Calculated properties

At the DFT (r2SCAN) level, cubic sodium selenoantimonate shows a static k value of 14.7.
According to DFT (PBEsol), Se_Hg[0] in cinnabar-type mercury selenide (P3121) (24-atom cell) has a mean radial displacement of the defect's first coordination shell (positive outward) of 0.150 Å and a largest host-atom relaxation distance of 0.435 Å.